DFT results

Rb2UO4 (space group I4/mmm) by DFT (PBEsol) → harmonic average of the effective mass of holes over crystal directions 2.656 m₀
Fe6NiGe (space group P4/mmm) by PET-OMat-S (machine-learned potential) (remark: doubtful: it relaxed to a cell whose proportions differ from the given one's by over 8%) → GH 46.37 GPa, VRH Young's modulus 126.0 GPa, C11 196.9 GPa, C12 122.5 GPa, C13 141.3 GPa, C33 148.6 GPa
C12H6N2O2S (space group P21/c), at p = 4 GPa by r2SCAN+D4 → electron effective mass m* 3.57 m₀
Mg6CuGa2 (space group P-62m) by hybrid DFT (HSE06) → ΔHf -0.1 eV/atom